Simulation summary

We ran optB86b-vdW on r2SCAN geometries on Pt on Nb's site in NbAl3 (I4/mmm) (rich limits set by the pure elements or spontaneous vacancies, ignoring other compounds) (remark: not checked against measurements) and found that its defect formation energy of dissolved Pt, Nb-rich chemical potentials, bulk Pt reference is 0.35 eV and its defect formation energy of dissolved Pt, Al-rich chemical potentials, bulk Pt reference is -1.33 eV. We ran hybrid DFT (HSE06) on a complex of a Ge dopant on a Ga site and a Mn dopant on a Ga site (Ge(Ga)–Mn(Ga)) in wurtzite GaN (P6_3mc) (charge 0, spin 5/2, about C1 symmetry, nucleus: Ga with 4 N at 1.89 to 2.01 Å, 3.18 Å from the atom with the most spin) (remark: the isotropic part lacks core polarization) and found that its Fermi contact term for ⁶⁹Ga is 9.54 MHz and its Ga-69 dipolar hyperfine constant A_dip (A∥ = A_iso + 2A_dip) is 0.57 MHz. When Cu at the Σ3 (112)[1-10] symmetric tilt grain boundary (coherent twin) in bcc W (substituting for W, 2.71 solute atoms per nm²) is calculated with r2SCAN + Landauer transport (remark: this method missed its lab check on pure metals' clean boundaries; may not be converged), the additional specific resistance due to the solute is 0.268 fΩ m², the area-normalized resistance is 1.26 fΩ m², the mean electron reflection probability is 51.4 % and the specific Landauer conductance (per unit area) is 0.4070 ×10¹⁵ S/m². When Y-substituted rutile TiO2 with interstitial lithium (16-f.u. supercell, 1 Y_Ti, 1 Li_i) (most stable of the configurations tested, unstressed P1 structure, axes as in ideal rutile with a ≤ b) is calculated with DFT (LDA) (remark: the same calculation in r2SCAN+rVV10 missed its lab check; the rutile cell can't hold a distortion that may lower it; undoped rutile TiO2 comes out much too soft), the soft-mode frequency ωs in the a direction is 59 cm^-1, the soft TO mode frequency for E ∥ b is 59 cm^-1, the soft TO mode frequency for E ∥ c is 74 cm^-1, the soft-mode fraction of the ionic dielectric constant along a is 0.23, the relative contribution of the soft mode to the lattice dielectric constant along b is 0.26 and the soft-mode share of the c-axis lattice permittivity is 0.10. We ran hybrid DFT (HSE06) on Ge on Si's site next to vanadium (V, which isn't a vacancy) on Si's site in 4H-SiC (P63mc) (4H polytype, charge 0, spin 1/2, on the hexagonal site of Si and the quasi-cubic site of Si, about Cs symmetry) and found that its sum of C atomic spin populations is -0.07 electrons, its sum of Ge atomic spin populations is 0.00 electrons, its sum of Si atomic spin populations is 0.06 electrons and its sum of V atomic spin populations is 1.02 electrons. When the reaction AlCpI2* → AlI2* + (Cp)* on Al/Cu-terminated η2-CuAl(001) (axes b < c < a) is calculated with harmonic transition-state theory on rev-vdW-DF2 (remark: this method missed its lab check on barriers; an adsorbate's ring lies on the surface, and has nearly left its metal), the lg(k_fwd/s⁻¹) at 200 °C is 3.0, the lg(k_fwd/s⁻¹) at 300 °C is 4.8 and the lg(k_fwd/s⁻¹) at 400 °C is 6.0. We ran LAK on r2SCAN geometries on a Ga atom (bonded to 4 O; 3.80 Å from the defect) (the higher in coupling of 2 such) at interstitial H (charge +1; as a hydroxyl; nearest metals Ga at 2.4 Å, Ga at 2.4 Å, Ga at 2.5 Å, Ga at 2.5 Å and Ga at 2.6 Å) in glassy Ga2O3 (remark: such values missed their lab check; a learned potential made the glass) and found that its ⁷¹Ga quadrupole coupling C_Q (eQV_zz/h) is 17.0 MHz. When an O atom (bonded to H and C, and to Cu of the surface; donating an H bond to O) of intact adsorbed hexafluoroacetylacetone (enol) on uncovered (100) face of copper (adsorbate coverage of 0.99 per nm²) is calculated with r2SCAN+rVV10, the d_O-H is 0.99 angstrom, the d_O-C is 1.44 angstrom, the oxygen–copper bond distance to the surface is 2.08 angstrom, the H···O distance of the donated hydrogen bond is 1.73 angstrom and the z coordinate relative to the highest non-hydrogen atom of the slab without adsorbate is 2.0 angstrom. We ran RPBE//r2SCAN+rVV10 on the reaction Sn(C2H5)* + 3 F* → Sn vacancy + SnF3(C2H5)(g) at a top Sn atom (originally bonded to 5 O and 1 F) on fluorinated rutile SnO2(110) slab with 9.3 surface F per nm² (A = 1.29 nm² per surface cell) (remark: not checked against measurements; a state may be metastable; sensitive to the slab's thickness) and found that its energy to desorb the etch product is 2.27 eV. When a freestanding NW (wire axis ∥ [2-1-10], D = 0.74 nm) of Re (P6_3/mmc) (8 atoms per period) is calculated with RPBE on rescaled r2SCAN geometries (remark: this method missed its lab check on elements' work functions; partly reconstructed from the ideal cut), the electron work function is 4.48 eV. When the reaction N-Zr(NEtMe)3* + N2H4 → N-Zr(NEtMe)2(NHNH2)* + HNEtMe (co-reactant's ligand exchange; following N-H* + Zr(NEtMe)4 → N-Zr(NEtMe)3* + HNEtMe; the grafted Zr is bonded to one NH and one NH2 of the surface) on NH2/NH-terminated β-Si3N4(0001) (6.0 and 6.0 nm⁻², respectively) (lateral cell size 1.50 nm²) is calculated with HSE06-D3(BJ)//r2SCAN+rVV10 with a ωB97M-V cluster correction (remark: not checked against measurements), the ΔE from infinitely separated reactants to infinitely separated products is 0.28 eV, the reaction energy ΔE from non-interacting reactants to adsorbed products, desorption not included is 0.21 eV and the energy change on desorption of the product molecule (adsorbed → gas) is 0.07 eV. When B1-phase Al0.67Sc0.33N with Zn occupying 2.08% and Ti occupying 2.08% of cation sites (fully relaxed Al30Sc16TiZnN48 supercell, one special quasi-random structure) is calculated with DFT (r2SCAN) (remark: the same calculation in HSE06 missed its lab check), the calculated bandgap (counting any defect levels) is 1.37 eV.